At the HSE06 on r2SCAN geometries level, a Zn atom (bonded to 4 O; 3.75 Å from the defect) at an O vacancy (charge +2; the missing O was bonded to 1 In, 1 Ga and 1 Zn; nearest metals In at 2.4 Å, Zn at 2.5 Å, Ga at 3.0 Å, Ga at 3.4 Å and Zn at 3.8 Å) in amorphous InGaZnO4 of low density (4.75 g/cm³) (remark: such values missed their lab check; a learned potential made the glass; includes a lasting rearrangement of the glass) shows a quadrupole coupling C_Q of ⁶⁷Zn of 20.4 MHz.
At the r2SCAN level, a Zn atom (bonded to 4 O; 2.59 Å from the defect) at interstitial H (charge -1; as a hydroxyl; nearest metals In at 2.3 Å, Zn at 2.4 Å, Zn at 2.6 Å, In at 2.7 Å and Zn at 2.7 Å) in non-crystalline In-Zn oxide of metal composition In:Zn = 1:3 (remark: such values missed their lab check; a learned potential made the glass; it may ionize in a larger cell; metals trap two of the electrons, and in HSE06 such forms are almost never as stable as charge +1; the sign means little, as η is near 1) shows a quadrupole coupling C_Q of ⁶⁷Zn of 20.4 MHz and a field-gradient asymmetry η of 0.99.
At the r2SCAN level, a Zn atom (bonded to 4 O; 3.19 Å from the defect) at interstitial H (charge +1; as a hydroxyl; nearest metals Zn at 2.5 Å, In at 2.5 Å, Zn at 2.8 Å, In at 2.8 Å and Zn at 2.8 Å) in amorphous In-Ga-Zn oxide (In:Ga:Zn = 1:3:6) (remark: such values missed their lab check; a learned potential made the glass) shows a quadrupole coupling C_Q of ⁶⁷Zn of -14.8 MHz and a field-gradient asymmetry η of 0.71.
At the r2SCAN with semicore states level, a Zn atom (bonded to 4 O at 1.89 to 2.15 Å) in amorphous mixed oxide of indium, gallium and zinc in the atomic proportions 2:2:1 (defect-free, quenched sample 5) (remark: such values missed their lab check; a learned potential made the glass; the sign means little, as η is near 1) shows a quadrupole coupling C_Q of ⁶⁷Zn of 21.1 MHz.